vdW-DF2 gives SnCl₄ on unpassivated, bare W(110) (coverage 0.88 per nm², reacted: split into Sn (on W) and 4 × Cl (on W), 4 Sn-Cl bonds opened) a length of the shortest adsorbate-to-surface Sn-W bond of 2.83 Å.